Computed values

Compound & Space group & System & Functional & Refractive index at 532 nm (for photon energies below the direct gap) & Δn at 532 nm (for hν < direct E_g) \\
\hline
Ga2MgN4Sn & I-42m & gap: HSE06, wavelength: 532, thickness: 500 & r2SCAN with independent particles and HSE06's gap, at 532 nm & 2.49 & 0.000 \\